Hg3S2Se (Cc, no. 9) by revPBE -> ΔE vs. Imm2 order -0.207 meV/atom
SnTiPbBaO6 (Ama2, no. 40) by LAK (remark: doubtful: it includes the strain energy of another functional's geometry) -> ΔE vs. Imm2 order 1.318 meV/atom